Calculated properties

With PBEsol+SOC, we obtain for CrPd2Ag (space group P4/mmm) (at 8 GPa) a computed band gap of 0.00 eV.
With PBEsol, we obtain for EuCo4P3 (space group P4/mmm) (in the unit cell of EuCu4P3) a computed band gap of 0.00 eV.
Calculations on Ti2ZnGa (space group P4/mmm) (under biaxial strain of +2.4% in the (001) plane) with HSE06 yield a computed band gap of 0.00 eV.
With HSE06, we obtain for Sm4SbSe3 (space group I4/mmm) (under biaxial strain of -2% in the (001) plane) a computed band gap of 0.00 eV.
With TM, we obtain for RuCo3Ag (space group R3m) a computed band gap of 0.00 eV.
Calculations on Li2MnTeO6 (space group R3) (spins parallel) with GAM yield a computed band gap of 1.05 eV.
With r²SCAN+rVV10, we obtain for OsS2Br12 (space group C2/m) a computed band gap of 0.51 eV.
With HSE06, we obtain for LaYScAlO6 (space group R3) (under biaxial strain of +1.6% in the (0001) plane) a computed band gap of 5.90 eV.
With PBEsol, we obtain for HfZrTi2Fe2Ru2 (space group P-4m2) a computed band gap of 0.00 eV.
Calculations on AgPd5AlGa (space group I4mm) (in the unit cell of MgPd5AlGa) with r²SCAN yield a computed band gap of 0.00 eV.
With HSE06, we obtain for ZrCo2Sb2 (space group P-3m1) (at 6 GPa) a computed band gap of 0.00 eV.
With AK13, we obtain for InB3N2P2 (space group Pmm2) (under biaxial strain of +1.5% in the (010) plane) a computed band gap of 0.00 eV.
With HSE06+D3(BJ), we obtain for C10H6F2AuI4N2 (space group P-1) a computed band gap of 0.00 eV.
With r²SCAN, we obtain for Au5AgP (space group P4/mmm) a computed band gap of 0.00 eV.
With PBEsol, we obtain for Cd4AgAl3 (space group P4/mmm) a computed band gap of 0.00 eV.
With r²SCAN-L, we obtain for HfNbF6 (space group Fm-3m) (+0.5% biaxial strain in the (111) plane) a computed band gap of 0.00 eV.